amorphous silver-germanium-antimony-selenium (7 at.% Ag, 7 at.% Ge, 25 at.% Sb and 61 at.% Se) was studied in r2SCAN+rVV10 (remark: a learned potential made the glass; this method failed its lab check; its conductivities tend to be low), where its κ_AF at 100 K equals 0.150 W m-1 K-1, its κ_AF at 150 K equals 0.159 W m-1 K-1, its κ_AF at 200 K equals 0.163 W m-1 K-1, its κ_AF at 250 K equals 0.165 W m-1 K-1, its κ_AF at 400 K equals 0.167 W m-1 K-1 and its κ_AF at 500 K equals 0.167 W m-1 K-1. Within r2SCAN+rVV10, amorphous Hf27.3Al5.2La2.1O65.5 (remark: a learned potential made the glass; this method failed its lab check; its conductivities tend to be low) is found to have a κ_AF at 600 K of 0.977 W m-1 K-1. amorphous Si55La25Ti20 oxide was studied in r2SCAN+rVV10 (remark: a learned potential made the glass; this method failed its lab check; its conductivities tend to be low), where its κ_AF at 100 K equals 0.370 W m-1 K-1, its κ_AF at 150 K equals 0.497 W m-1 K-1, its κ_AF at 200 K equals 0.586 W m-1 K-1, its κ_AF at 250 K equals 0.650 W m-1 K-1, its κ_AF at 400 K equals 0.764 W m-1 K-1 and its κ_AF at 500 K equals 0.805 W m-1 K-1. amorphous Si31.5Mg2.7O65.8 was studied in r2SCAN+rVV10 (remark: a learned potential made the glass; the cells have voids; this method failed its lab check; its conductivities tend to be low), where its κ_AF at 100 K equals 0.460 W m-1 K-1, its κ_AF at 150 K equals 0.645 W m-1 K-1, its κ_AF at 200 K equals 0.775 W m-1 K-1, its κ_AF at 250 K equals 0.869 W m-1 K-1, its κ_AF at 400 K equals 1.04 W m-1 K-1 and its κ_AF at 500 K equals 1.10 W m-1 K-1. amorphous germanium-selenium-sulfur (8 at.% Ge, 36 at.% Se and 56 at.% S) was studied in r2SCAN+rVV10 (remark: a learned potential made the glass; this method failed its lab check; its conductivities tend to be low), where its κ_AF at 600 K equals 0.129 W m-1 K-1. amorphous Hf15.9Nb7.3La6.6Ti3.3O66.8 was studied in r2SCAN+rVV10 (remark: a learned potential made the glass; this method failed its lab check; its conductivities tend to be low), where its κ_AF at 100 K equals 0.401 W m-1 K-1, its κ_AF at 150 K equals 0.550 W m-1 K-1, its κ_AF at 200 K equals 0.661 W m-1 K-1, its κ_AF at 250 K equals 0.742 W m-1 K-1, its κ_AF at 400 K equals 0.874 W m-1 K-1 and its κ_AF at 500 K equals 0.916 W m-1 K-1. amorphous Si76H24 at 2.129 g/cm³ was studied in r2SCAN+rVV10 (remark: a learned potential made the glass; this method failed its lab check; its conductivities tend to be low), where its κ_AF at 600 K equals 0.633 W m-1 K-1. amorphous In63Ga29Sn8 oxide was studied in r2SCAN+rVV10 (remark: a learned potential made the glass; this method failed its lab check; its conductivities tend to be low), where its κ_AF at 600 K equals 0.887 W m-1 K-1. Within r2SCAN+rVV10, amorphous tin-germanium-tellurium (12 at.% Sn, 25 at.% Ge and 63 at.% Te) (remark: a learned potential made the glass; this method failed its lab check; its conductivities tend to be low) is found to have a κ_AF at 100 K of 0.141 W m-1 K-1, a κ_AF at 150 K of 0.146 W m-1 K-1, a κ_AF at 200 K of 0.148 W m-1 K-1, a κ_AF at 250 K of 0.149 W m-1 K-1, a κ_AF at 400 K of 0.150 W m-1 K-1 and a κ_AF at 500 K of 0.150 W m-1 K-1. amorphous Ta22.4Al8.7O68.9 was studied in r2SCAN+rVV10 (remark: a learned potential made the glass; this method failed its lab check; its conductivities tend to be low), where its κ_AF at 100 K equals 0.337 W m-1 K-1, its κ_AF at 150 K equals 0.455 W m-1 K-1, its κ_AF at 200 K equals 0.541 W m-1 K-1, its κ_AF at 250 K equals 0.605 W m-1 K-1, its κ_AF at 400 K equals 0.720 W m-1 K-1 and its κ_AF at 500 K equals 0.760 W m-1 K-1. Within r2SCAN+rVV10, amorphous PTe3Se6 (remark: a learned potential made the glass; this method failed its lab check; its conductivities tend to be low) is found to have a κ_AF at 100 K of 0.124 W m-1 K-1, a κ_AF at 150 K of 0.129 W m-1 K-1, a κ_AF at 200 K of 0.131 W m-1 K-1, a κ_AF at 250 K of 0.132 W m-1 K-1, a κ_AF at 400 K of 0.133 W m-1 K-1 and a κ_AF at 500 K of 0.133 W m-1 K-1. Within r2SCAN+rVV10, amorphous Ga2O3 (remark: a learned potential made the glass; this method failed its lab check; its conductivities tend to be low) is found to have a κ_AF at 600 K of 1.06 W m-1 K-1.